r2SCAN+rVV10 predicts that MoCl5 adsorbate on hydroxylated hexagonal wurtzite ZnO(10-10) with surface densities of 3.0 nm⁻² terminal OH, 3.0 nm⁻² bridging OH and 3.0 nm⁻² H2O (coverage 0.75 per nm², reacted: split into MoOCl4 (with O from the surface, unbound) and Cl (on Zn), 1 Mo-Cl bond opened) (remark: not checked against measurements; other products may be lower) has a reactive adsorption energy relative to the gas-phase molecule (negative = exothermic) of -3.31 eV.
vdW-DF2 predicts that SiI4 adsorbate on the clean (111) surface of rhodium (coverage 1.01 per nm², reacted: split into SiI (on Rh) and 3 × I (on Rh), 3 I-Si bonds opened) (remark: the same calculation in r2SCAN+rVV10 missed its lab check) has a reactive adsorption energy relative to the gas-phase molecule (negative = exothermic) of -5.09 eV.
r2SCAN+rVV10 predicts that Pt(MeCp)Me3 adsorbed on bare Co(0001) (coverage 1.19 per nm², reacted: split into PtC7H10 (on Co) and 2 × CH3 (on Co), 5 Pt-C bonds opened) (remark: this method missed its lab check; other products may be lower) has a reactive adsorption energy relative to the gas-phase molecule (negative = exothermic) of -2.61 eV.
r2SCAN+rVV10 predicts that B2H6 adsorbed on bare bixbyite-structured In2O3(111) (coverage 0.56 per nm², reacted: split into 2 × BH2 (on O) and H2 (unbound), 4 B-H bonds opened and 1 H-H bond formed) (remark: not checked against measurements; electrons probably enter the slab's conduction band, so it's sensitive to the cell and method; other products may be lower) has a reactive adsorption energy relative to the gas-phase molecule (negative = exothermic) of -2.01 eV.
ωB97M-V//r2SCAN+rVV10 predicts that SiMeCl3 adsorbed on amorphous HfO2 with 6.7 OH per nm² (coverage 0.84 per nm², reacted: split into SiCH3Cl2 (on O) and Cl (on Hf), 1 Si-Cl bond opened) (remark: not checked against measurements; one small patch, and a learned potential made the glass; other products may be lower) has a reactive adsorption energy relative to the gas-phase molecule (negative = exothermic) of -2.08 eV.
RPBE-D3//r2SCAN+rVV10 gives CH2 adsorbed on hydroxylated anatase TiO2(001), with 4.7 terminal OH per nm² (coverage 0.78 per nm², reacted: CH3 (with H from the surface, on O)) (remark: not checked against measurements; the real surface's reconstruction is left out; other products may be lower) a reactive adsorption energy relative to the gas-phase molecule (negative = exothermic) of -3.70 eV.
rev-vdW-DF2//r2SCAN+rVV10 gives HCl on the rutile SnO2(110) facet, hydroxylated with 4.7 terminal and 4.7 bridging OH per nm² (coverage 0.78 per nm², reacted: split into Cl (unbound) and H (on O), 1 Cl-H bond opened) (remark: not checked against measurements; depends on the slab's thickness; other products may be lower) a reactive adsorption energy relative to the gas-phase molecule (negative = exothermic) of -0.65 eV.
HSE06-D3//r2SCAN+rVV10 predicts that NF3 adsorbed on bare bixbyite-structured Y2O3(111) (coverage 0.52 per nm², reacted: split into NOF (with O from the surface, on Y) and 2 × F (on Y), 2 F-N bonds opened) (remark: not checked against measurements; other products may be lower) has a reactive adsorption energy relative to the gas-phase molecule (negative = exothermic) of -6.02 eV.